Formula & Symmetry & Theory & Result \\
\hline
cubic RhBaRbF$_6$ & F$\bar{4}$3m & r²SCAN & energy of formation -2.9 eV/atom \\
orthorhombic ordered Cs$_{0.5}$K$_{0.5}$CdCl$_3$ & Cmcm & r²SCAN+rVV10 & quadrupole coupling size (K) 1.08 MHz; highest NQR line (K) 0.553 MHz; field gradient Vzz (Cd) -18.4 ×10²¹ V/m²; field gradient's asymmetry (Cd) 0.05 \\